Simulation summary

The (112̄0) facet of trigonal SrFeO₆I [P312] (7.8 Å thin film) was studied in HISS (remark: not the ground state), where its calculated band gap equals 1.72 eV.